Calculated properties

r2SCAN+rVV10 predicts that a surface O atom (bonded to 3 Hf, and to Si of the adsorbate; 0.2 Å below the adsorbate-free surface's top heavy atom) beside reacted Si2Cl6 (split into Cl4Si2 (on Hf and O) and 2 × Cl (on Hf)) on bare m-HfO2(-111) surface (surface concentration Γ = 0.76 nm⁻²) (remark: other products may be lower) has a minimum O–Hf bond length of 2.22 Å, a max. O-Hf bond distance of 2.53 Å and a d(O–Si_ads) of 1.64 Å.